1. Ta4MoS10 (R3m), on the lattice of Ta4MoSe10: r2SCAN+rVV10 density of states within about 0.4 eV of the Fermi energy 0.533 states/eV per atom
2. Mn2BaAs2O (P4/mmm, no. 123), spin spiral with a rotation angle of 120°: GGA-PBEsol density of states within about 0.4 eV of the Fermi energy 0.621 states/eV per atom, maximum local spin moment 3.013 μB, energy relative to the ferromagnetically initialized state 21.13 meV per Mn atom
3. In4Fe (Im-3m, no. 229), all spins aligned parallel: GGA-PBEsol (remark: doubtful) density of states within about 0.4 eV of the Fermi energy 0.461 states/eV per atom
4. VHfSe3Te (Pm, no. 6), spin polarisation off: LDA density of states within about 0.4 eV of the Fermi energy 0.707 states/eV per atom
5. Nb2Sn3Ge (Fdd2), +1.2% uniaxial strain along [001]: GGA-PBEsol density of states within about 0.4 eV of the Fermi energy 0.517 states/eV per atom, E(ε) − E(0) 1.399 meV/atom, axial stress under uniaxial loading (tensile positive) 1.588 GPa
6. Sn2Cu4La (I4/mcm, no. 140), at the lattice parameters of SrCu4Sn2: HISS density of states within about 0.4 eV of the Fermi energy 0.215 states/eV per atom
7. Mo2W6Cr3 (C2/m, no. 12): HISS density of states within about 0.4 eV of the Fermi energy 0.369 states/eV per atom
8. RuBiO3 (Pm-3m): LAK density of states within about 0.4 eV of the Fermi energy 0.791 states/eV per atom
9. SnCuHf (Pnma, no. 62): GGA-PBEsol density of states within about 0.4 eV of the Fermi energy 0.390 states/eV per atom
10. Ag3AsO4 (P-43n), -3% biaxial strain in the (001) plane: r²SCAN density of states within about 0.4 eV of the Fermi energy 0.244 states/eV per atom, E(ε) − E(0) 7.993 meV/atom, ⟨σ∥⟩ (tension positive) -2.841 GPa
11. Ir4Co4RhTi3 (P2/m, no. 10): GGA-PBEsol density of states within about 0.4 eV of the Fermi energy 1.031 states/eV per atom, degree of spin polarisation around EF -1.91 %, maximum local spin moment 0.167 μB
12. Ti3MoSe8 (P-3m1): HSE density of states within about 0.4 eV of the Fermi energy 0.253 states/eV per atom
13. Ta2W2S5Te3 (P3m1, no. 156): vdW-DF-cx density of states within about 0.4 eV of the Fermi energy 0.455 states/eV per atom
14. Cu5Au5Sn2 (P2): HSE density of states within about 0.4 eV of the Fermi energy 0.233 states/eV per atom
15. AgCuPd6Ca8 (Fmm2, no. 42), biaxial ε∥ = -4.5%, (100) plane: GGA-PBEsol density of states within about 0.4 eV of the Fermi energy 0.406 states/eV per atom, E(ε) − E(0) 25.81 meV/atom, ⟨σ∥⟩ (tension positive) -4.029 GPa
16. Mo3NbSe3Te5 (P3m1, no. 156): r²SCAN density of states within about 0.4 eV of the Fermi energy 0.285 states/eV per atom
17. Ru3Ni3GeSi5 (P4mm): LDA (VWN) density of states within about 0.4 eV of the Fermi energy 0.442 states/eV per atom
18. MoZrSi2C4 (P3m1, no. 156): GGA-PBEsol density of states within about 0.4 eV of the Fermi energy 0.329 states/eV per atom
19. tantalum(IV) sulfide (Fmm2, no. 42), initial structure Fmm2: MN15-L density of states within about 0.4 eV of the Fermi energy 0.607 states/eV per atom
20. V3TiS5Te3 (P3m1, no. 156): rev-vdW-DF2 density of states within about 0.4 eV of the Fermi energy 0.707 states/eV per atom, degree of spin polarisation around EF -14.00 %, maximum local spin moment 0.682 μB
21. V3CoGaTe8 (R3m): GGA-PBEsol (remark: doubtful: the cell's symmetry or starting geometry may have kept it from a lower structure) density of states within about 0.4 eV of the Fermi energy 0.551 states/eV per atom, degree of spin polarisation around EF 17.33 %, maximum local spin moment 1.386 μB
22. Cu3MoS4 (Imm2, no. 44): r²SCAN density of states within about 0.4 eV of the Fermi energy 0.382 states/eV per atom, degree of spin polarisation around EF 15.41 %, maximum local spin moment 0.565 μB, total-energy difference E − E(ordered P-43m) 58.69 meV/atom
23. Al8NiTa2Ti (Fmmm, no. 69), Fmmm ordered phase, 100% dissimilar pairs: GAM density of states within about 0.4 eV of the Fermi energy 0.443 states/eV per atom
24. Al5Mo (R-3c, no. 167): HSE12s density of states within about 0.4 eV of the Fermi energy 0.228 states/eV per atom, relative total energy (P321 phase taken as zero) 2.53 meV/atom